Simulation summary

We ran r²SCAN+rVV10 on lutetium oxyiodide (LuOI) in P4/nmm and found that its modulus of rigidity (G) is 26 GPa and its Young's modulus is 65 GPa. When Ag2Ba2Se3 in R-3m is calculated with r²SCAN+rVV10, the calculated direct band gap is 1.59 eV. We ran r2SCAN on La12Ni2Pb3 in I4/mmm and found that its net magnetization is 0.17 μB/atom. When K3Fe4Cl12 in P1 is calculated with r²SCAN+U+rVV10, the calculated electronic band gap is 0.44 eV. When LiPbGaF6 in P312 is calculated with r²SCANh, the calculated direct band gap is 6.59 eV, the calculated E_gap with SO coupling is 5.68 eV, the crystal density is 5.46 g/cm^3 and the energy above the convex hull of competing phases is -1 meV per atom. When Na2Eu2Ti3O10 in I4/mmm is calculated with r2SCAN, the formation energy from the elements is -3.05 eV atom⁻¹. When Ir2BeAl in P4/mmm is calculated with r2SCAN, the net magnetization is 0.00 μB/atom. We ran PBE on hexagonal lithium iodate and found that its calculated direct band gap is 3.79 eV.